{"compound": "Al2 Se4 Te1", "space_group": "#87", "method": "sX-LDA", "electron band mass [m₀]": 0.73}